PBEsol+D3(BJ) run on PbCdBr2I2 (C2/m), 2D form, 4-layer finished: harmonic mean of the directional hole effective masses = 0.698 mₑ
PBEsol run on Ba2Cd2SeS3O16 (P1) (remark: doubtful) finished: harmonic mean of the directional hole effective masses = 3.339 mₑ
rVV10 run on PtTeCl2 (P-1), 2D form, 1-layer slab finished: harmonic mean of the directional hole effective masses = 1.742 mₑ
PBEsol run on Pb3ZnSTe3 (Amm2) finished: harmonic mean of the directional hole effective masses = 0.256 mₑ, polycrystalline shear modulus in the Voigt-Reuss-Hill approximation = 17.24 GPa, Young's modulus E in the Hill approximation = 44.64 GPa, Poisson's ratio from the Hill-averaged bulk and shear moduli = 0.295, speed of sound (longitudinal, polycrystalline) = 2.828 km/s, isotropic aggregate V_S = 1.526 km/s
vdW-DF3-opt2 run on Ga4AlN3P2 (C2) finished: harmonic mean of the directional hole effective masses = 0.320 mₑ
PBEsol run on Ag3Sc2AlO6 (C2/m) (remark: doubtful) finished: harmonic mean of the directional hole effective masses = 2.110 mₑ
r2SCAN run on Li2TlCl3 (P-4m2) finished: harmonic mean of the directional hole effective masses = 1.681 mₑ, polycrystalline shear modulus in the Voigt-Reuss-Hill approximation = 10.49 GPa, Young's modulus E in the Hill approximation = 27.85 GPa, elastic modulus C11 = 45.61 GPa, elastic modulus C12 = 13.57 GPa, elastic modulus C13 = 21.45 GPa
TM run on Mg2CdZn2Te5 (I-4m2) finished: harmonic mean of the directional hole effective masses = 0.335 mₑ
PBEsol run on Ca4Bi4O8ICl3 (Cm) finished: harmonic mean of the directional hole effective masses = 1.679 mₑ
HISS run on LiAgPbMnCl6 (R3) finished: harmonic mean of the directional hole effective masses = 0.872 mₑ, polycrystalline shear modulus in the Voigt-Reuss-Hill approximation = 10.55 GPa, Young's modulus E in the Hill approximation = 28.33 GPa, highest Γ-point phonon frequency of the simulation cell = 253.1 1/cm, maximum spin magnetic moment on a single atom = 4.658 μB, energy of mixing ΔE_mix (reference states: Ag2PbMnCl6 and Li2PbMnCl6, both in space group R-3) = 3.556 meV per atom
r2SCAN+D3(BJ) run on Al3GaGe4Se4 (Pm) finished: harmonic mean of the directional hole effective masses = 0.195 mₑ, polycrystalline shear modulus in the Voigt-Reuss-Hill approximation = 23.08 GPa, Young's modulus E in the Hill approximation = 57.39 GPa, energy of mixing ΔE_mix (reference states: GaGeSe and AlGeSe, both in space group R-3m) = -2.067 meV per atom, Poisson's ratio from the Hill-averaged bulk and shear moduli = 0.243
r2SCAN run on Cu2TlAlS4 (I-4) finished: harmonic mean of the directional hole effective masses = 0.283 mₑ, polycrystalline shear modulus in the Voigt-Reuss-Hill approximation = 28.65 GPa, Young's modulus E in the Hill approximation = 76.14 GPa, elastic modulus C11 = 97.88 GPa, elastic modulus C12 = 61.10 GPa, elastic modulus C13 = 62.87 GPa
HSE06 run on Zn4AsP7 (P1) finished: harmonic mean of the directional hole effective masses = 0.445 mₑ, median photon energy hν for optical transitions = 5.309 eV
SCAN run on Ca5Bi2O2 (P4/mmm) finished: harmonic mean of the directional hole effective masses = 0.194 mₑ
PBEsol run on Al5P2AsSb2 (R3m) (remark: doubtful: the gap is so narrow that the bands may be inverted) finished: harmonic mean of the directional hole effective masses = 0.271 mₑ
r2SCAN+rVV10 run on VMoF6 (R-3) (remark: doubtful) finished: harmonic mean of the directional hole effective masses = 4.243 mₑ
r2SCAN+D3(BJ)-ATM run on KLiSeO4 (Imm2) (remark: doubtful) finished: harmonic mean of the directional hole effective masses = 2.282 mₑ
GAM run on RbY2TlS4 (P-6m2) finished: harmonic mean of the directional hole effective masses = 1.034 mₑ
LDA run on ScSb3Se4Te2 (Pm) finished: harmonic mean of the directional hole effective masses = 0.210 mₑ
optB88-vdW run on KLi2VO4 (I-42m) (remark: doubtful) finished: harmonic mean of the directional hole effective masses = 2.872 mₑ
rVV10 run on Sn4GeS4Se6 (Cm), 2D form, 1-layer slab finished: harmonic mean of the directional hole effective masses = 0.338 mₑ
MS-B86bl run on W2S2SeTe (Cm), 2D form, 2-layer finished: harmonic mean of the directional hole effective masses = 2.290 mₑ
r2SCAN run on Ag3Cd2HgP3S12 (C2) finished: harmonic mean of the directional hole effective masses = 0.749 mₑ, energy of mixing ΔE_mix (reference states: AgHgPS4 and AgCdPS4, both in space group I-4) = -0.096 meV per atom
r2SCAN+D3(BJ) run on Ga4SeS3 (Cm) finished: harmonic mean of the directional hole effective masses = 0.446 mₑ, polycrystalline shear modulus in the Voigt-Reuss-Hill approximation = 21.84 GPa, Young's modulus E in the Hill approximation = 53.98 GPa, energy of mixing ΔE_mix (reference states: GaSe and GaS, both in space group R3m) = 5.552 meV per atom, Poisson's ratio from the Hill-averaged bulk and shear moduli = 0.236
r2SCAN run on MnC2O6 (R-3) finished: harmonic mean of the directional hole effective masses = 1.778 mₑ, maximum spin magnetic moment on a single atom = 2.694 μB
r2SCAN run on NaAgGaAlO4 (I-4) (remark: doubtful) finished: harmonic mean of the directional hole effective masses = 2.471 mₑ
r2SCAN run on Cu2ZnSiSe2Te2 (Fmm2) finished: harmonic mean of the directional hole effective masses = 0.237 mₑ
HSE06 run on Al3Ga2N3As2 (C2) (remark: doubtful) finished: harmonic mean of the directional hole effective masses = 2.122 mₑ
vdW-DF-C09 run on KAuCdS2 (P2/c) finished: harmonic mean of the directional hole effective masses = 0.857 mₑ
HLE16 run on BeCdSe2 (I-42d) finished: harmonic mean of the directional hole effective masses = 0.587 mₑ
r2SCAN+rVV10 run on AgNi2GaF8 (Cmmm) (remark: doubtful) finished: harmonic mean of the directional hole effective masses = 3.043 mₑ
TASK run on RaAgSF (P4/nmm) finished: harmonic mean of the directional hole effective masses = 1.027 mₑ